Computed values

Formula  Symmetry  Case  Functional  Remark  Result
4H-SiC  -  Vac<sub>C</sub>-P<sub>C</sub>, 4H polytype, charge 0, spin 1/2, on the hexagonal site of C and the quasi-cubic site of C, about Cs symmetry, nucleus: Si with 2 C at 1.95 Å, 1 P at 2.26 Å and 1 Si at 2.37 Å, 2.83 Å from the atom with the most spin  HSE06  this charge is never the stable one  spin density integrated over the atom's Voronoi cell 0.114 electrons; s contribution to the site's PAW-sphere spin magnetisation -0.001 electrons; p-orbital spin population in the atom's PAW sphere 0.007 electrons; d contribution to the site's PAW-sphere spin magnetisation 0.021 electrons
monoclinic HfO<sub>2</sub>  No. 14  Co<sub>i</sub> center, charge +2, spin 1/2, about Ci symmetry, nucleus: Hf with 7 O at 2.02 to 2.27 Å, 3.29 Å from the atom with the most spin, mean of 2 alike  DD-PBE0 on HSE06 geometries  -  spin density integrated over the atom's Voronoi cell 0.000 electrons
c-Si  -  C<sub>i</sub>-Sn<sub>Si</sub>, charge +1, spin 1/2, about Cs symmetry, nucleus: Si with 4 Si at 2.33 to 2.36 Å, 3.2 Å from the atom with the most spin, mean of 2 alike  DD-PBE0 on HSE06 geometries  sensitive to the k-mesh  spin density integrated over the atom's Voronoi cell 0.038 electrons
α-quartz SiO<sub>2</sub>  No. 154  Ge<sub>Si</sub>-Al<sub>Si</sub>, charge 0, spin 1/2, about C1 symmetry, nucleus: Si with 4 O at 1.60 to 1.62 Å, 3.89 Å from the atom with the most spin  PBEsol on HSE06 geometries  HSE06, which gave the structure, may spread the hole too far  spin density integrated over the atom's Voronoi cell -0.001 electrons